At the r2SCAN meta-GGA level, Sr3Si4P6 (P2_1/m) shows a magnetic moment of 0.00 μB/atom.